First-principles data

| crystal | symmetry | case | functional | remark | result |
|---|---|---|---|---|---|
| tetragonal InGeTaO$_6$ | P4$_2$nm, no. 102 | temperature: 300, mass of: Ge, mass: 118.7 | Boltzmann equation in r²SCAN, with Ge's mass set to 118.7 | - | r2SCAN Boltzmann-transport lattice thermal conductivity κ$_{lat}$ at 300 K, averaged over x, y and z, with the mass of one element artificially changed 14.43 W/(m·K); lattice thermal conductivity along the most conductive direction at 300 K (BTE, r2SCAN, atomic mass of one element changed) 14.47 W/(m·K); κ$_{lat}$ along the lowest-conductivity axis (T = 300 K, BTE, r²SCAN, mass of one atomic species changed) 14.34 W/(m·K); κ$_{lat}$ anisotropy ratio (max/min) at 300 K from the r2SCAN phonon BTE with mass substitution on a single element 1.01; mean phonon thermal conductivity of the isotopically pure crystal at 300 K from the Boltzmann transport equation in r2SCAN, with the mass of one element altered 14.58 W/(m·K); mean relative phonon linewidth at 300 K (BTE, r2SCAN, one element's mass changed) 1.54 % |
| hexagonal rubidium hydride | P6$_3$/mmc, no. 194 | temperature: 300, mass of: H, mass: 4.0 | Boltzmann equation in r²SCAN, with H's mass set to 4 | - | r2SCAN Boltzmann-transport lattice thermal conductivity κ$_{lat}$ at 300 K, averaged over x, y and z, with the mass of one element artificially changed 2.55 W/(m·K); lattice thermal conductivity along the most conductive direction at 300 K (BTE, r2SCAN, atomic mass of one element changed) 2.71 W/(m·K); κ$_{lat}$ along the lowest-conductivity axis (T = 300 K, BTE, r²SCAN, mass of one atomic species changed) 2.47 W/(m·K); κ$_{lat}$ anisotropy ratio (max/min) at 300 K from the r2SCAN phonon BTE with mass substitution on a single element 1.10; mean phonon thermal conductivity of the isotopically pure crystal at 300 K from the Boltzmann transport equation in r2SCAN, with the mass of one element altered 2.58 W/(m·K); mean relative phonon linewidth at 300 K (BTE, r2SCAN, one element's mass changed) 7.71 % |
| pyrite-type nickel fluoride | - | temperature: 300, mass of: F, mass: 58.7 | Boltzmann equation in r²SCAN, with F's mass set to 58.7 | without scattering by spins | r2SCAN Boltzmann-transport lattice thermal conductivity κ$_{lat}$ at 300 K, averaged over x, y and z, with the mass of one element artificially changed 8.57 W/(m·K); lattice thermal conductivity along the most conductive direction at 300 K (BTE, r2SCAN, atomic mass of one element changed) 8.57 W/(m·K); κ$_{lat}$ along the lowest-conductivity axis (T = 300 K, BTE, r²SCAN, mass of one atomic species changed) 8.57 W/(m·K); κ$_{lat}$ anisotropy ratio (max/min) at 300 K from the r2SCAN phonon BTE with mass substitution on a single element 1.00; mean phonon thermal conductivity of the isotopically pure crystal at 300 K from the Boltzmann transport equation in r2SCAN, with the mass of one element altered 8.62 W/(m·K); a-axis lattice thermal conductivity κ$_{lat}$ at 300 K with mass substitution on one element (r2SCAN, phonon BTE) 8.57 W/(m·K) |
| zinc-blende magnesium sulfide | - | temperature: 300, mass of: S, mass: 79.0 | Boltzmann equation in r²SCAN+rVV10, with S's mass set to 79 | - | r2SCAN Boltzmann-transport lattice thermal conductivity κ$_{lat}$ at 300 K, averaged over x, y and z, with the mass of one element artificially changed 36.17 W/(m·K); lattice thermal conductivity along the most conductive direction at 300 K (BTE, r2SCAN, atomic mass of one element changed) 36.17 W/(m·K); κ$_{lat}$ along the lowest-conductivity axis (T = 300 K, BTE, r²SCAN, mass of one atomic species changed) 36.17 W/(m·K); κ$_{lat}$ anisotropy ratio (max/min) at 300 K from the r2SCAN phonon BTE with mass substitution on a single element 1.00; mean phonon thermal conductivity of the isotopically pure crystal at 300 K from the Boltzmann transport equation in r2SCAN, with the mass of one element altered 38.33 W/(m·K); mean relative phonon linewidth at 300 K (BTE, r2SCAN, one element's mass changed) 0.68 % |